First-principles data

* BaPt<sub>2</sub>Cu in R-3m, no. 166: r2SCAN meta-GGA formation energy from the elements -0.56 eV per atom
* MgRh<sub>2</sub>TiO<sub>6</sub> in Pc, no. 7: r2SCAN+U formation energy from the elements -2.06 eV per atom
* AgCu<sub>2</sub>PSe<sub>4</sub> in I-42m, no. 121: HSE06+D3 formation energy from the elements -0.20 eV per atom
* KPtBi in P2<sub>1</sub>3, no. 198: r2SCAN meta-GGA formation energy from the elements -0.37 eV per atom
* Y<sub>2</sub>Ge<sub>2</sub>O<sub>7</sub> in C2/m, no. 12: HSE06 hybrid DFT formation energy from the elements -2.72 eV per atom
* Y<sub>8</sub>Pt<sub>8</sub>O<sub>27</sub> in C2, no. 5: r2SCAN meta-GGA formation energy from the elements -2.23 eV per atom
* Hf3Zr3N8 in Pmmn: HSE06 hybrid DFT formation energy from the elements -1.68 eV per atom
* NbWO2Cl4 in Cm: optB86b-vdW formation energy from the elements -1.77 eV per atom
* CaBiGaTiO<sub>6</sub> in Pc, no. 7: r2SCANh formation energy from the elements -2.54 eV per atom
* CdMn<sub>7</sub>In<sub>16</sub>O<sub>32</sub> in Cm, no. 8: r2SCAN+U formation energy from the elements -1.92 eV per atom
* Cr<sub>3</sub>Al<sub>2</sub>Ge<sub>4</sub> in I4/mmm, no. 139: r2SCAN meta-GGA formation energy from the elements 0.14 eV per atom
* Tl<sub>2</sub>HgS<sub>2</sub> in I4/mmm, no. 139: r2SCAN+rVV10 formation energy from the elements -0.24 eV per atom
* Cs<sub>4</sub>Si<sub>4</sub>Te<sub>3</sub>Se<sub>7</sub> in Cc, no. 9: r2SCAN+rVV10 formation energy from the elements -0.89 eV per atom
* Rb<sub>3</sub>Ba<sub>4</sub>AgHf<sub>2</sub>Zr<sub>2</sub>Nb<sub>4</sub>O<sub>24</sub> in Cmm2, no. 35: r2SCAN meta-GGA formation energy from the elements -3.09 eV per atom
* Ta3O2 in P4/mmm: r2SCAN meta-GGA formation energy from the elements -1.48 eV per atom
* ScHfZrN3 in I4mm: r2SCAN meta-GGA formation energy from the elements -2.04 eV per atom
* CuPt<sub>2</sub>GaO<sub>6</sub> in C2/m, no. 12: r2SCAN+U formation energy from the elements -1.00 eV per atom
* HfMoSi in P4/nmm, no. 129: r2SCAN meta-GGA formation energy from the elements -0.61 eV per atom
* ZnSnGe<sub>4</sub>As<sub>2</sub> in P-4m2, no. 115: r2SCAN+rVV10 formation energy from the elements -0.06 eV per atom
* W<sub>2</sub>Si<sub>3</sub>As<sub>3</sub>SeS<sub>3</sub> in P-6, no. 174: r2SCAN+D4 formation energy from the elements -0.46 eV per atom
* CsK<sub>8</sub>Br in I4/mmm, no. 139: optB86b-vdW formation energy from the elements -0.35 eV per atom
* Pd<sub>3</sub>S<sub>4</sub> in Fd-3m, no. 227: r2SCAN meta-GGA formation energy from the elements -0.33 eV per atom
* Li<sub>2</sub>MgTa<sub>2</sub>Nb<sub>2</sub>O<sub>8</sub> in P2/m, no. 10: r2SCAN meta-GGA formation energy from the elements -2.65 eV per atom
* LiInTe<sub>2</sub> in P-4m2, no. 115: r2SCAN+rVV10 formation energy from the elements -0.74 eV per atom
* Cu<sub>4</sub>CoTa<sub>3</sub>O<sub>12</sub> in R3, no. 146: r2SCAN+U formation energy from the elements -2.04 eV per atom
* La2YTa3O12 in C2/c: r2SCAN meta-GGA formation energy from the elements -3.52 eV per atom
* LiAg2Sb in P63/mmc: r2SCAN meta-GGA formation energy from the elements -0.17 eV per atom
* Cu2Hg3Ga2S2Cl6 in P-1: HSEsol formation energy from the elements -0.78 eV per atom
* Sc<sub>2</sub>Tc<sub>3</sub>Ru in P6<sub>3</sub>/mmc, no. 194: r2SCAN meta-GGA formation energy from the elements -0.37 eV per atom
* Sr<sub>6</sub>YAl(BO<sub>3</sub>)<sub>6</sub> in R-3, no. 148: r2SCAN meta-GGA formation energy from the elements -3.15 eV per atom
* Li<sub>2</sub>GeS<sub>3</sub> in P6<sub>1</sub>, no. 169: r2SCAN meta-GGA formation energy from the elements -1.03 eV per atom
* RhIr<sub>3</sub>S<sub>6</sub> in P-1, no. 2: HSE06 hybrid DFT formation energy from the elements -0.62 eV per atom